formula & method & remark & result \\
\hline
non-crystalline Si-Mg-O (cation ratio Si:Mg = 57:43) & r2SCAN+rVV10 & a learned potential made the glass; this method failed its lab check; its conductivities tend to be low & vibrational thermal conductivity at 600 K in the Allen–Feldman model 1.24 W/mK \\
amorphous Si61La39 oxide & r2SCAN+rVV10 & a learned potential made the glass; this method failed its lab check; its conductivities tend to be low & vibrational thermal conductivity at 600 K in the Allen–Feldman model 0.755 W/mK \\
non-crystalline IGTO (In:Ga:Sn = 58:30:12) & r2SCAN+rVV10 & a learned potential made the glass; this method failed its lab check; its conductivities tend to be low & vibrational thermal conductivity at 100 K in the Allen–Feldman model 0.447 W/mK; vibrational thermal conductivity at 150 K in the Allen–Feldman model 0.584 W/mK; vibrational thermal conductivity at 200 K in the Allen–Feldman model 0.678 W/mK; vibrational thermal conductivity at 250 K in the Allen–Feldman model 0.743 W/mK; vibrational thermal conductivity at 400 K in the Allen–Feldman model 0.843 W/mK; vibrational thermal conductivity at 500 K in the Allen–Feldman model 0.873 W/mK \\
non-crystalline germanium-tellurium-selenium (14 at.% Ge, 50 at.% Te and 36 at.% Se) & r2SCAN+rVV10 & a learned potential made the glass; the alloy has partly unmixed; this method failed its lab check; its conductivities tend to be low & vibrational thermal conductivity at 600 K in the Allen–Feldman model 0.130 W/mK \\
non-crystalline arsenic-tellurium-selenium (40 at.% As, 42 at.% Te and 18 at.% Se) & r2SCAN+rVV10 & a learned potential made the glass; this method failed its lab check; its conductivities tend to be low & vibrational thermal conductivity at 100 K in the Allen–Feldman model 0.117 W/mK; vibrational thermal conductivity at 150 K in the Allen–Feldman model 0.121 W/mK; vibrational thermal conductivity at 200 K in the Allen–Feldman model 0.123 W/mK; vibrational thermal conductivity at 250 K in the Allen–Feldman model 0.124 W/mK; vibrational thermal conductivity at 400 K in the Allen–Feldman model 0.125 W/mK; vibrational thermal conductivity at 500 K in the Allen–Feldman model 0.125 W/mK \\
non-crystalline Si-Al-Ca-O (cation ratio Si:Al:Ca = 62:22:16) & r2SCAN+rVV10 & a learned potential made the glass; this method failed its lab check; its conductivities tend to be low & vibrational thermal conductivity at 100 K in the Allen–Feldman model 0.457 W/mK; vibrational thermal conductivity at 150 K in the Allen–Feldman model 0.640 W/mK; vibrational thermal conductivity at 200 K in the Allen–Feldman model 0.767 W/mK; vibrational thermal conductivity at 250 K in the Allen–Feldman model 0.858 W/mK; vibrational thermal conductivity at 400 K in the Allen–Feldman model 1.02 W/mK; vibrational thermal conductivity at 500 K in the Allen–Feldman model 1.07 W/mK \\
non-crystalline Hf23.2Si7.4Al4.6O58.3N6.5 & r2SCAN+rVV10 & a learned potential made the glass; this method failed its lab check; its conductivities tend to be low & vibrational thermal conductivity at 100 K in the Allen–Feldman model 0.362 W/mK; vibrational thermal conductivity at 150 K in the Allen–Feldman model 0.503 W/mK; vibrational thermal conductivity at 200 K in the Allen–Feldman model 0.612 W/mK; vibrational thermal conductivity at 250 K in the Allen–Feldman model 0.693 W/mK; vibrational thermal conductivity at 400 K in the Allen–Feldman model 0.831 W/mK; vibrational thermal conductivity at 500 K in the Allen–Feldman model 0.875 W/mK \\
non-crystalline gallium-selenium (19 at.% Ga and 81 at.% Se) & r2SCAN+rVV10 & a learned potential made the glass; this method failed its lab check; its conductivities tend to be low & vibrational thermal conductivity at 600 K in the Allen–Feldman model 0.151 W/mK \\
amorphous As47Ge22Se31 & r2SCAN+rVV10 & a learned potential made the glass; this method failed its lab check; its conductivities tend to be low & vibrational thermal conductivity at 100 K in the Allen–Feldman model 0.150 W/mK; vibrational thermal conductivity at 150 K in the Allen–Feldman model 0.161 W/mK; vibrational thermal conductivity at 200 K in the Allen–Feldman model 0.165 W/mK; vibrational thermal conductivity at 250 K in the Allen–Feldman model 0.168 W/mK; vibrational thermal conductivity at 400 K in the Allen–Feldman model 0.171 W/mK; vibrational thermal conductivity at 500 K in the Allen–Feldman model 0.171 W/mK \\
non-crystalline Hf-Lu-Al-O (cation ratio Hf:Lu:Al = 73:16:11) & r2SCAN+rVV10 & a learned potential made the glass; this method failed its lab check; its conductivities tend to be low & vibrational thermal conductivity at 600 K in the Allen–Feldman model 0.951 W/mK \\
non-crystalline germanium-antimony-tellurium (40 at.% Ge, 9 at.% Sb and 51 at.% Te) & r2SCAN+rVV10 & a learned potential made the glass; this method failed its lab check; its conductivities tend to be low & vibrational thermal conductivity at 100 K in the Allen–Feldman model 0.162 W/mK; vibrational thermal conductivity at 150 K in the Allen–Feldman model 0.169 W/mK; vibrational thermal conductivity at 200 K in the Allen–Feldman model 0.172 W/mK; vibrational thermal conductivity at 250 K in the Allen–Feldman model 0.174 W/mK; vibrational thermal conductivity at 400 K in the Allen–Feldman model 0.175 W/mK; vibrational thermal conductivity at 500 K in the Allen–Feldman model 0.176 W/mK \\
non-crystalline Al34.3Hf9.1O30.6N26 & r2SCAN+rVV10 & a learned potential made the glass; this method failed its lab check; its conductivities tend to be low & vibrational thermal conductivity at 600 K in the Allen–Feldman model 1.31 W/mK \\